First-principles data

ordered Cd0.5Zn0.5S in P-6m2, no. 187 was studied in DFT-HSE06, where its computed smallest direct gap equals 0.533 eV.